Computed values

[hybrid DFT (HSE06)] β-Si₃N₄, complex formed by germanium substituting for silicon and magnesium substituting for silicon, charge -1, spin 1/2, about Cs symmetry, nucleus: Si with 4 N at 1.73 to 1.74 Å, 3.31 Å from the atom with the most spin, mean of 2 alike (remark: the isotropic part lacks core polarization): principal ²⁹Si hyperfine value (smallest in size) = 1.87 MHz, principal ²⁹Si hyperfine value (middle in size) = 3.53 MHz, principal ²⁹Si hyperfine value (largest in size) = 3.65 MHz
[r²SCAN-D4/SMD//B3LYP-D4] Hf-O hydrolysis step in acidic wet etching of HfO₂ (modeled by the HfF₃-OHf(OH)₃ cluster) with aqueous H₃O⁺, 1 M etchant, +3 explicit H2O, hydrolytic cleavage (remark: this method missed its lab check; the metal has fewer neighbors than in many solids, so may react far more easily than its film; the metal may hold too few waters; ωB97M-V's barriers on metals are below measured ones; forms with a further bridge, which can be much lower, were left out): Gibbs energy barrier at 25 °C (largest rise from the reactants or any minimum reached first) = 66.3 kJ/mol, log10 of the Eyring rate per bond in s⁻¹ (25 °C, 1 mol/L of etchant) = 1.2
[PBEsol on rescaled r²SCAN geometries] single Cl atom inserted into amorphous Ti₄₂C₁₇N₄₁, in one cell, at the highest saddle of the easiest endless path, with nearby atoms Ti 2.21, Ti 2.30, Ti 2.33, C 2.36 Å away, without zero-point energy (remark: not checked against measurements; an unconverged hop may be higher; for H in metallic glasses such barriers are mostly above the measured ones; a learned potential made the glass): activation energy of permeation (per atom, from Cl2 gas) = 2.40 eV
[DFT (PBEsol)] interstitial N at the coincidence interface of tetragonal MoSi2(110) with O-terminated α-quartz SiO2(0001), solute coverage 1 atom per 1.59 nm², 9:7 coincidence cell, 19° rotation, SiO₂ strained 4.4% and 4% (remark: the same calculation in r2SCAN missed its lab check; an idealized interface, with no sites tried inside the SiO2; the partner has distorted; the conductor would break within itself first; the fracture surfaces are metastable; the bare oxygen-rich face may have a lower form): Rice-Wang change in the work of separation per solute atom (negative if embrittling) (solute on the MoSi2 fracture surface) = -0.44 eV
[RPBE//rev-vdW-DF2] the reaction Ru(C6H6)(chd)* → Ru(C6H6)* + chd* on Ru(10-15) precovered with 11.8 H per nm², 1.69 nm² cell, chd: 1,3-cyclohexadiene (remark: an adsorbate's ring lies on the surface, and has nearly left its metal; DFT didn't follow the whole path; the reactant is unbound in this method, so this means little): activation barrier from the adsorbed reactant = 0.54 eV
[DFT (r2SCAN)] single interstitial Rh atom in a-TiSi₂O₆, net charge +1, mean of per-cell minimum-energy sites (remark: a learned potential made the glass): Bader charge of Rh = 0.75 e, net spin moment = 1 μB
[r²SCAN+rVV10] polar orthorhombic (Pca21) ZrO₂ with La on 6.25% of the cation sites and compensating vacancies on 1.56% of the O sites, in-plane cell vectors of the polar phase's (001) plane scaled by -2% biaxial strain, own orientation of lowest energy, one special quasi-random Zr₃₀La₂O₆₃ cell (remark: not checked against measurements): shortest edge of the pseudocubic cell = 4.985 Å, middle edge of the pseudocubic cell = 5.194 Å, longest edge of the pseudocubic cell = 5.322 Å
[PBE0-D3(BJ)//ωB97X-D3(BJ) (ωB97X-V for some structures)] product complex of the gas-phase oxygen transfer Ru(cymene) + N2O → RuO(cymene) + N2, triplet; cymene: p-cymene (remark: not checked against measurements): enthalpy at 298 K relative to the separated reactants = -290.5 kJ/mol
[DD-RSH-CAM] ordered Ga₀.₈₇₅Al₀.₁₂₅As [F4̄3m, No. 216], molybdenum substituting for aluminum, ordered alloy: zero phonon line (hole capture at charge 0) = 0.95 eV, relaxation energy (hole capture at charge 0) = 0.19 eV, mean phonon energy (hole capture at charge 0) = 22 meV, lower bound on the Huang Rhys factor (hole capture at charge 0) = 8.4, classical barrier to nonradiative capture (hole capture at charge 0) = 0.78 eV, emission peak if radiative (hole capture at charge 0) = 0.76 eV
[harmonic transition-state theory on r²SCAN+rVV10//rev-vdW-DF2] reaction MoO₂I₂* + B* → MoO₂I* + BI* on Mo(321) precovered with 16.2 B per nm², slab area 1.11 × 10⁻¹⁴ cm² per cell (remark: the same calculation in rev-vdW-DF2 missed its lab check on clean surfaces' barriers; it may split as it lands; the search may have missed a lower arrangement of the layer; may be too fast, as any rise to the separated fragments isn't counted): log10 of the forward rate constant in s⁻¹ (200 °C, per site at unit coverages) = 4.8, log10 of the forward rate constant in s⁻¹ (300 °C, per site at unit coverages) = 6.3, log10 of the forward rate constant in s⁻¹ (400 °C, per site at unit coverages) = 7.3
[HSE06-D3(BJ)//r²SCAN+rVV10] hydroxylated α-cristobalite SiO₂(101) (single silanols, 4.9 OH/nm²), reaction O-Si(OH)(OEt)2* + H2O → O-Si(OH)2(OEt)* + EtOH (co-reactant's ligand exchange; following O-H* + Si(OEt)4 → O-Si(OEt)3* + EtOH and then O-Si(OEt)3* + H2O → O-Si(OH)(OEt)2* + EtOH; the grafted Si is bonded to one O of the surface), simulation box cross-sectional area: 1.63 nm2 (remark: r2SCAN+rVV10 missed its lab check on barriers; a higher saddle may lie on the way): activation barrier (from the adsorbed state) = 1.35 eV, transition-state energy (relative to the separated reactants) = 0.60 eV, reverse barrier (from the adsorbed products) = 1.30 eV
[DD-PBE0 on HSE06 geometries] ZB GaAs, titanium in an interstitial position, charge +1, spin 3/2, about Td symmetry, nucleus: Ga with 4 As at 2.45 to 2.46 Å, 6.21 Å from the atom with the most spin, mean of 12 alike (remark: the isotropic part lacks core polarization): isotropic ⁶⁹Ga hyperfine coupling a = 3.31 MHz, axial ⁶⁹Ga hyperfine coupling b (A∥ = a + 2b) = 0.12 MHz
[HSE06 on r²SCAN geometries] a-InGaZnO (In:Ga:Zn = 4:2:3), In atom (with a share of the trapped electrons; neighbours O at 2.13, 2.17 and 2.25 Å; nearest metal In at 2.95 Å; 1.88 Å from the defect) at an O vacancy with one H 3.5 Å away (charge -1; as H on metal; the missing O was bonded to 3 In and 1 Zn; the metals nearest to the vacant site are In at 1.9 Å, In at 2.2 Å, In at 2.2 Å, In at 2.4 Å and Zn at 2.9 Å) (remark: such values missed their lab check, which had only other elements; a learned potential made the glass; it may ionize in a larger cell; metals trap two of the electrons, and in HSE06 such forms are almost never as stable as charge +1): quadrupole coupling C_Q of ¹¹⁵In = -237 MHz, field-gradient asymmetry η = 0.62
[ωB97X-D3(BJ)] gas-phase oxidative addition Ru(CH3)Cp(CO) + CH4 → RuH(CH3)2Cp(CO) (remark: a species has a lower, rearranged form; the path may end in a higher isomer of the product): C-H distance (broken bond, in the product) = 3.33 Å, C-H Mayer bond order (broken bond, in the product) = 0.00, Ru-C distance (new bond in the product) = 2.14 Å, Ru-C Mayer bond order (new bond in the product) = 0.87, Ru-H distance (new bond in the product) = 1.57 Å, Ru-H Mayer bond order (new bond in the product) = 0.75
[r²SCAN+rVV10] Be/Ti co-doped zinc-blende AlN (25% Be and 25% Ti, as fractions of cation sites), cell and ions relaxed to zero stress, single Al₂₄Be₁₂Ti₁₂N₄₈ SQS cell: effective coordination number of N = 3.9, mean bond length of N = 1.876 Å
[ωB97M-V//r²SCAN+rVV10] LaF₃(0001), ligand transfer F* + Zn(CH3)2 → CH3* + ZnF(CH3), which hands CH3 to a top La atom (originally bonded to 9 F), periodic surface cell, 1.33 nm² in area (remark: not checked against measurements; the ligand ends on another atom): reaction energy (from the separated reactants to the separated products) = 1.87 eV, desorption energy of the gaseous product = 0.89 eV
[rev-vdW-DF2] CH₃CHCHC(CH₃)O(ads) on Ni₂Al₃(101̄1) with Al termination: shortest bond from adsorbate C to surface Al = 2.05 Å, shortest bond from adsorbate O to surface Al = 1.82 Å, longest C-C bond length within the adsorbate = 1.53 Å, C-O bond length within the adsorbate = 1.33 Å
[PBE0-D3(BJ)/SMD//B3LYP-D4] scission of the Hf–O linkage in Hf(OH)₃–OAl(OH)₂(H₂O) (cluster representing doped or mixed HfO₂) by H₂O₂ in water, with no O–O cleavage of the etchant, 3 additional explicit waters, etchant concentration 1 mol/L, via initial coordination of the entering group to the metal (remark: this method missed its lab check; the metal has fewer neighbors than in many solids, so may react far more easily than its film; the metal may hold too few waters; ωB97M-V's barriers on metals are below measured ones; forms with a further bridge, which can be much lower, were left out): log10 of the Eyring rate per bond in s⁻¹ (25 °C, 1 mol/L of etchant) = 5.8
[hybrid DFT (HSE06)] N on Si's site with added H near the interface of SiO2 on Si(001) (model 2), 0.8 Å into the amorphous SiO2 from interface 1 (remark: one site in one model; one charge is only metastable; includes a wider rearrangement of the stack; its depth differs with its charge; this method missed its lab check): transition level above valence band of Si (0/-1) = 3.94 eV, transition level above valence band of Si (0/-2) = 2.56 eV
[r²SCAN+rVV10] orthorhombic (Pca2_1) Hf₀.₅Zr₀.₅O₂(001) ferroelectric capacitor with O-terminated IrO₂(100) electrodes at zero bias, 8 cation planes thick, ordered alloy, rutile IrO2 strained to fit the film, abrupt single-domain model, polarization counted from cubic fluorite, with 1/2 O removed and 1/2 F added for each outermost cation at its top interface, polarized away from the top interface, at the interface that the polarization points away from (remark: not checked against measurements; the film reconstructed here): areal density of contacts from the film's Zr to the electrode's Ir = 5.0 per nm², shortest length of contacts from the film's Zr to the electrode's Ir = 2.83 Å, mean length of contacts from the film's Zr to the electrode's Ir = 3.22 Å, areal density of contacts from the film's Hf to the electrode's Ir = 6.3 per nm², shortest length of contacts from the film's Hf to the electrode's Ir = 3.07 Å, mean length of contacts from the film's Hf to the electrode's Ir = 3.26 Å
[r²SCAN+rVV10] LaAlO₃ in the amorphous state, reaction La-O + HCl → La-Cl + H-O of one molecule with one La-O bond, at one 2.6 Å bond picked for a low product, with the attacked La bonded to 7 O, and the leaving O to 4 La at angles of 97°, 113° and 126° to the bond, before the molecule comes (remark: a learned potential made the glass): Bader charge of the attacked La = 2.19 e, Bader charge of the leaving O = -1.37 e
[RPBE//rev-vdW-DF2] reaction Ti(N(CH3)2)2Cl2* → Ti(CH3NCH2)(N(CH3)2)Cl2* + H* on Si-terminated C49-TiSi2(021) (axes a < c < b) (remark: the barrier may be too low, as DFT didn't follow the whole path; the reactant is unbound in this method, so this means little): activation barrier from the adsorbed reactant = 1.04 eV
[CCSD(T)//ωB97X-D3(BJ)] the gas-phase dissociative electron attachment e⁻ + Nb(SiH3)F4 → NbF4⁻ + SiH3 (remark: not checked against measurements): thermochemical threshold energy at 0 K = 0.09 eV
[DFT (r2SCAN)] polar orthorhombic (Pca21) ZrO₂ with Ca on 6.25% of the cation sites and compensating vacancies on 3.12% of the O sites, single-domain (001) epitaxial film at 0% in-plane biaxial strain, single Zr₃₀Ca₂O₆₂ SQS, 1 ∥ long axis, 3 ∥ polarization defined relative to the fluorite phase (remark: not checked against measurements; the polar phase is strongly distorted): elastic constant C44 = 70 GPa, elastic constant C55 = 60 GPa, elastic constant C66 = 81 GPa
[HSE06 ΔSCF] ZrO₂/SiO₂ on a (001)-oriented silicon substrate, Si atom (bonded to 3 Si at 2.39 to 2.44 Å; 0.0 Å from the defect's centre; 0.2 Å into the Si from the Si/SiO2 interface at the channel's upper face) at a Si dangling bond (backed by three Si) (charge -1; 0.2 Å into the Si from the Si/SiO2 interface at the channel's upper face) in a stack (remark: atoms' shifts narrowly missed their lab check; one small model of the interface; the frozen core made Si's shifts 12% too large in test molecules): core-level Si 2p binding-energy shift (relative to the mean line inside the Si without the defect) = -1.24 eV
[DFT (r2SCAN)] amorphous gallium zinc oxide with an atomic Ga:Zn ratio of 1:2, O atom (neighbours Ga at 1.91 Å (which has 3 O), Ga at 1.92 Å (4 O), Zn at 2.03 Å (5 O), Zn at 2.07 Å (4 O); 3.08 Å from the defect) at an O vacancy holding one H (charge 0; as H on metal; the missing O was bonded to 3 Ga; nearest metals Ga at 1.7 Å, Ga at 1.9 Å, Ga at 2.3 Å, Zn at 3.4 Å and Zn at 3.7 Å) (remark: a learned potential made the glass; it may ionize in a larger cell; this form is never the stable one in HSE06): net s spin on the atom (in its PAW sphere) = 0.010 electrons, net p spin on the atom (in its PAW sphere) = 0.025 electrons
[DFT (r2SCAN)] Mo₃Si [Pm3̄n, No. 223], freestanding (111) thin film (t = 0.74 nm), 11-atomic-layer slab with two Si-terminated surfaces (remark: this method missed its lab check on elements' work functions): work function = 4.34 eV
[PW6B95-D3(BJ)//ωB97X-D3(BJ)] the reactant complex of the gas-phase oxidative addition Rh(EtCp)(CO) + SiH2Cl2 → Rh(SiH2Cl)(EtCp)Cl(CO), singlet (remark: not checked against measurements): enthalpy at 298 K relative to the separated reactants = -70.7 kJ/mol
[DFT (r2SCAN)] an O vacancy near the interface of SiO2 on the polar faces of 4H-SiC, 3.1 Å into the amorphous SiO2 from interface 1, the Si face, (0001), of 4H-SiC against SiO2, total charge 0, reaction: Si-Si + a free H atom → Si• + H-Si, or a bridge of H (remark: one path at one site in one model; not checked against measurements): reverse barrier = 1.95 eV
[DFT (PBEsol)] GaSb [F-43m], under a constant hydrostatic pressure of 8 GPa, in tension along [111], other stresses relaxed, stress and strain counted from the hydrostatic state: true tensile stress (at 15% tensile strain) = 14.2 GPa, true tensile stress (at 17.5% tensile strain) = 14.8 GPa, true tensile stress (at 18.8% tensile strain) = 14.7 GPa, true tensile stress (at 20% tensile strain) = 13.9 GPa
[r²SCAN + T-matrix and Boltzmann transport] cubic diamond (C), substitutional bismuth, zero net charge, N↑ − N↓ = 1 (remark: this method missed its lab check; leaves out scattering by the defect's spin or reorientation; rough, as it's largely extrapolated to long waves): lattice thermal conductivity at 300 K (1e21 defects/cm³) = 62.4 W/(m K)
[DFT (r2SCAN)] a-InGaZnO (In:Ga:Zn = 2:1:2), O atom (bonded to 2 In and 1 Ga; 3.12 Å from the defect) at interstitial H (charge -1; as H on metal; nearest metals Ga at 1.7 Å, In at 1.8 Å, Zn at 3.0 Å, In at 3.0 Å and Zn at 3.1 Å) (remark: not checked against measurements; a learned potential made the glass; usually not the lowest form at this charge; includes a lasting rearrangement of the glass; without the cell's charged background, about 0.2 eV higher per unit of positive charge; with the core hole its sign may differ): initial-state O 1s binding-energy shift (relative to its element's mean in the defect-free film) = -0.13 eV, initial-state O 1s binding-energy shift (relative to the same atom without the defect) = 0.27 eV